First-principles data

Compound & Space group & Case & Functional & Remark & Result \\
\hline
AlN & P63mc & wurtzite structure, under a constant hydrostatic pressure of 8 GPa, in tension along [2-1-10], other stresses relaxed, stress and strain counted from the hydrostatic state & DFT (r2SCAN) & - & transverse strain ε_[0001] under an applied tensile strain of 13.8% -5.1 %; transverse strain ε_[0001] under an applied tensile strain of 14.4% -5.7 %; transverse strain ε_[0001] under an applied tensile strain of 14.7% -6.3 % \\
wurtzite AlN with Si on 2.08% of the cation sites and C on 2.08% of the anion sites & - & cell and ions relaxed to zero stress, single Al$_{47}$SiCN$_{47}$ SQS cell & r²SCAN+rVV10 & - & average Born effective charge of Al perpendicular to the c axis 2.53 e; mean c-axis Born effective charge of Al 2.69 e; average Born effective charge of Si perpendicular to the c axis 2.96 e; mean c-axis Born effective charge of Si 2.91 e; average Born effective charge of N perpendicular to the c axis -2.54 e; mean c-axis Born effective charge of N -2.70 e \\
aqueous [La(C2H4NO2)(H2O)8]²⁺ & - & tricapped trigonal prismatic, singlet, ligand bound by 1 carboxyl O; ligand, in any protonation state: glycinate & B3LYP-D4/C-PCM with no outer waters & - & bond length r(La–O) to the ligand's carboxyl group 2.643 Å; shortest La–OH2 bond length 2.599 Å; greatest lanthanum–oxygen bond length to an aqua ligand 2.709 Å \\
HfO$_2$ (polar orthorhombic Pca2₁) doped with Fe on 6.25% of the cation sublattice and charge-balanced by vacancies on 1.56% of O sites & - & no applied stress, Hf$_{30}$Fe$_2$O$_{63}$ quasirandom supercell (one configuration), homogeneous reversal via polar-spacer layer interchange & DFT (r2SCAN) & the same calculation in r2SCAN+rVV10 missed its lab check; another path to the same state is lower; real films switch at far lower fields & forward intrinsic coercive field (maximum-slope estimate from the switching path) 18.5 MV/cm; intrinsic E$_c$ from the steepest slope of the path (backward) 13.1 MV/cm \\
the gas-phase reaction Bi(CF3)3 → Bi(CF3)2 + CF3 & - & - & a collision-limit estimate on ωB97M(2)//PBE0-D3(BJ) & not checked against measurements & upper-limit estimate of log10(k$_∞$ / s⁻¹) at T = 200 °C -2.4; upper-limit estimate of log10(k$_∞$ / s⁻¹) at T = 300 °C 1.4; upper-limit estimate of log10(k$_∞$ / s⁻¹) at T = 400 °C 4.1 \\
the aqueous cleavage of the Si-H bond of Si(SiH3)F2-H (a cluster model of silicon) by water & - & 3 further explicit waters, in pure water, associative path & ωB97M-V/SMD//B3LYP-D4 & this method missed its lab check; the change with temperature is unreliable & ΔG‡ at 80 °C (maximum rise in G from the reactants or any prior minimum) 73.1 kJ mol⁻¹; log10 k (Eyring, per bond, k in s⁻¹, 80 °C, pure water) 2.1; ΔG‡ at 160 °C (maximum rise in G from the reactants or any prior minimum) 85.7 kJ mol⁻¹; log10 k (Eyring, per bond, k in s⁻¹, 160 °C, pure water) 2.6 \\
bare Co(0001) & - & reaction Hf(NMe2)4 → Hf(NMe2)3* + NMe2* (Hf(NMe2)4 = tetrakis(dimethylamido)hafnium) at a full inhibitor layer of bis(dimethylamino)dimethylsilane (bound by SiMe2(NMe2)2 → SiC6H17N2* + ½ H2; 0.7 per nm²), 1.47 nm² cell & optB88-vdW//r²SCAN+rVV10 & not checked against measurements; the inhibitors move aside, over an unknown barrier & E(adsorbed products) − E(separated reactants) -2.20 eV \\
reaction CH$_2$FCl⁺(g) → CH$_2$F⁺(g) + Cl(g) & - & - & ωB97M-V//ωB97X-D3(BJ) & not checked against measurements & energy change on dissociation at 0 K 1.09 eV \\
Hf-alloyed SrTiO$_3$ perovskite with 1 Hf on the Ti sublattice per 4 formula units & - & (110) layer biaxially strained by -2%, P1 space group, pseudocubic a axis no longer than b & DFT-PBEsol & not checked against measurements; for one orientation of the dopants; the cell is polar, so this may be a frozen ferroelectric's response; omits the quantum motion that keeps real SrTiO3 non-polar; includes local shifts around the defects & ionic polarization calculated from formal charges 9.3 μC/cm² \\
a Ga vacancy with added H near the interface of amorphous SiO2 on amorphous InGaZnO4 (model 2) & - & 2.4 Å into the amorphous InGaZnO4 from interface 1 & hybrid DFT (HSE06) & one site in one model; includes a wider rearrangement of the stack; not checked against measurements & binding energy relative to interstitial H 5.0 Å into amorphous InGaZnO$_4$, bound positive, Fermi level at the amorphous InGaZnO$_4$ valence band edge 0.36 eV \\
gas-phase ion-pair formation e⁻ + SiF2(NEtMe) → SiF(NEtMe)⁺ + F⁻ + e⁻ & - & - & ωB97M-V//ωB97X-D3(BJ) & not checked against measurements & thermochemical threshold at 0 K 9.60 eV \\
the gas-phase reaction Fe(C6H6)(chd) → Fe(C6H6) + chd & - & chd: 1,3-cyclohexadiene & r²SCAN-D4//PBE0-D3(BJ) & not checked against measurements; the functionals disagree widely & BDE at 298 K 269.5 kJ mol⁻¹ \\
surface reaction MoO$_2$Cl$_2$* + Si* → MoO$_2$Cl* + SiCl* on the Si-terminated Mo$_5$Si$_3$(110) surface & - & - & harmonic transition-state theory on optB88-vdW//rev-vdW-DF2 & the same calculation in rev-vdW-DF2 missed its lab check on barriers & log10 of the reverse rate constant in s⁻¹ at 300 °C, per site at unit coverages 3.4 \\
F⁻-induced Ga–O bond scission in the Ga$_2$O$_3$ model cluster GaF$_2$(H$_2$O)-OGa(OH)$_2$(H$_2$O) in water & - & 3 additional explicit H₂O, etchant at 1 mol L⁻¹, path starting with binding of the new group at the metal center & ωB97M-V/SMD//B3LYP-D4 & this method missed its lab check; includes the metal's uptake of water; the metal may hold too few waters; forms with a further bridge, which can be much lower, were left out & ΔG(separated reactants → reactant complex) at 25 °C -6.9 kJ mol⁻¹; ΔG$_{TS1}$ relative to the sum of the isolated reactants (Ga–F bond making, T = 25 °C) 12.2 kJ mol⁻¹; relative free energy of the pre-cleavage intermediate carrying a new non-aqua ligand on the metal (25 °C, sum of isolated reactants set to zero) -29.8 kJ mol⁻¹; ΔG‡(TS2) with respect to the separated reactants for Ga–O bond scission at 25 °C 1.7 kJ mol⁻¹; free energy of the product complex with respect to the isolated reactants at 25 °C -11.5 kJ mol⁻¹ \\
cobalt aluminide & Pm-3m & isolated [100] nanowire with a diameter of 1.27 nm, made, 32 atoms per unit cell, composition Al$_{16}$Co$_{16}$ & RPBE on rescaled PBEsol geometries & not checked against measurements & energy per atom relative to the bulk crystal at 0 K 0.519 eV per atom; (E − E$_{bulk}$)/A at 0 K (A the nominal surface area) 2.27 J m⁻² \\
the reaction MoOCl4* + SiH3* → MoOCl3* + SiH3Cl* on Si-terminated tetragonal MoSi2(112) & - & - & harmonic transition-state theory on optB88-vdW//rev-vdW-DF2 & the same calculation in rev-vdW-DF2 missed its lab check on barriers; the path may rise further; only an estimate, as no saddle converged & log10 of the reverse rate constant in s⁻¹ at 300 °C, per site at unit coverages 5.4 \\